First-principles data

Within PBEsol, tetragonal copper gallium sulfide (CuGaS₂) (P4/mmm) (under uniaxial strain of +3% in the [001] direction, other dimensions fixed) is found to have a lowest optical phonon frequency at Γ (imaginary shown as negative) of 45.16 cm-1.
trigonal In₃GaSe₃S (P3m1) (+2.4% (0001) biaxial strain, out-of-plane dimension fixed) was studied in PBE+D3(BJ), where its lowest optical phonon frequency at Γ (imaginary shown as negative) equals 17.63 cm-1.
Within PBE, cubic Ta-Ru-Zn compound TaRuZn₂ (Fm-3m) is found to have a lowest optical phonon frequency at Γ (imaginary shown as negative) of 102.4 cm-1.
Within PBEsol, a 2D slab of HfSTe is found to have a lowest optical phonon frequency at Γ (imaginary shown as negative) of 73.65 cm-1.
Within PET-OMat-S (machine-learned potential), monoclinic strontium manganese oxide (SrMn₂O₄) (C2/c) is found to have a lowest optical phonon frequency at Γ (imaginary shown as negative) of 21.81 cm-1.
Within r²SCAN, tetragonal TlSe is found to have a lowest optical phonon frequency at Γ (imaginary shown as negative) of 11.86 cm-1.
chalcopyrite CdSiAs₂ (I-42d) (biaxially strained by +3% in the (001) plane) was studied in PBE, where its lowest optical phonon frequency at Γ (imaginary shown as negative) equals 46.38 cm-1.
Within PBE, Ba2HgZnO4 (P4/mmm) is found to have a lowest optical phonon frequency at Γ (imaginary shown as negative) of 49.29 cm-1.
L10 NiFe (P4/mmm) was studied in SevenNet-l3i5 (machine-learned potential), where its lowest optical phonon frequency at Γ (imaginary shown as negative) equals 186.7 cm-1.
trigonal Nb₄CS₃ (P3m1) was studied in PET-MAD-S 1.6 (machine-learned potential), where its lowest optical phonon frequency at Γ (imaginary shown as negative) equals 46.13 cm-1.
monoclinic Cd₄SnSiO₈ (P2/m) was studied in MACE-MPA-0 (machine-learned potential), where its lowest optical phonon frequency at Γ (imaginary shown as negative) equals -191.6 cm-1.
Within PET-OMat-S+D3(BJ) (machine-learned potential), trigonal SnSi₇C₈ (P3m1) is found to have a lowest optical phonon frequency at Γ (imaginary shown as negative) of 72.83 cm-1.
rhombohedral Ga₂PBr (R3m) was studied in PBE+D3(BJ), where its lowest optical phonon frequency at Γ (imaginary shown as negative) equals 39.76 cm-1.
trigonal Cd₂SeTe (P3m1) was studied in bond-order (force field), where its lowest optical phonon frequency at Γ (imaginary shown as negative) equals 55.92 cm-1.
trigonal cadmium mercury calcium sulfide (CdHgCa₂S₄) (P3m1) was studied in r²SCAN, where its lowest optical phonon frequency at Γ (imaginary shown as negative) equals 16.05 cm-1.
Within EAM (force field), CoPtNi (I4mm) is found to have a lowest optical phonon frequency at Γ (imaginary shown as negative) of 127.1 cm-1.
CaFeCO2 (P4/mmm) was studied in SevenNet-0 (machine-learned potential), where its lowest optical phonon frequency at Γ (imaginary shown as negative) equals 85.71 cm-1.
Within SevenNet-0+D3(BJ) (machine-learned potential), trigonal WSeTe (P-3m1) (biaxially strained by +1% in the (0001) plane) is found to have a lowest optical phonon frequency at Γ (imaginary shown as negative) of 16.70 cm-1.
RbNaSe (F-43m) was studied in r²SCAN, where its lowest optical phonon frequency at Γ (imaginary shown as negative) equals 101.6 cm-1 and its average high-frequency dielectric constant equals 3.365.
rock-salt AgCl (Fm-3m) (+3% uniaxial strain along [001]) was studied in r²SCAN+D4, where its lowest optical phonon frequency at Γ (imaginary shown as negative) equals 84.03 cm-1 and its average high-frequency dielectric constant equals 4.537. In the lab, unstrained AgCl (NaCl type, Fm-3m) shows an electronic permittivity of 4.04.
GaZr (P-6m2) (on the lattice of HfZr) was studied in r²SCAN, where its lowest optical phonon frequency at Γ (imaginary shown as negative) equals 71.21 cm-1.
Within revPBE, tetragonal rutile SnO₂ (under uniaxial strain of +1.5% in the [001] direction, other dimensions fixed) is found to have a lowest optical phonon frequency at Γ (imaginary shown as negative) of 77.59 cm-1.
CsKTe (F-43m) was studied in r²SCAN+D4, where its lowest optical phonon frequency at Γ (imaginary shown as negative) equals 77.45 cm-1.
Within r²SCAN, delta-Ni₂Al₃ is found to have a lowest optical phonon frequency at Γ (imaginary shown as negative) of 208.3 cm-1.